CoPt7 [I4/mmm], -0.8% biaxial strain parallel to (001)
functional: SevenNet-0 (machine-learned potential)
average volume per atom: 15.2 A^3/atom

Ba2PdNiSb2 [P-6m2], +1.2% biaxial strain parallel to (0001)
functional: HSE06
average volume per atom: 29.6 A^3/atom

Ba2FePbO6 [Fm-3m], pressurized to 9 GPa
functional: TM
remark: not the ground state
average volume per atom: 13.2 A^3/atom

Lu2Si2Se7 [C2/m]
functional: r2SCAN
average volume per atom: 27.6 A^3/atom

Cu6InSn [P-6m2], +0.75% biaxial strain parallel to (0001)
functional: r2SCAN
average volume per atom: 14.1 A^3/atom

lanthanum yttriate (LaYO3) [R-3], +1.5% biaxial strain parallel to (11-20)
functional: HSE06
average volume per atom: 16.2 A^3/atom

BeCu2GeS4 [I-4], -0.5% biaxial strain parallel to (001)
functional: r2SCAN
average volume per atom: 17.1 A^3/atom

C5H4N2Se2 [P21/m]
functional: vdW-DF3-opt2
average volume per atom: 11.6 A^3/atom